{"formula": "AuGaBi", "sg": "Cmce, No. 64", "xc": "DFT (r2SCAN)", "volume [Å³ per atom]": 23.4}
{"formula": "Rb2Li2SnO4", "sg": "C2/m, No. 12", "xc": "hybrid DFT (HSE06)", "volume [Å³ per atom]": 13.6}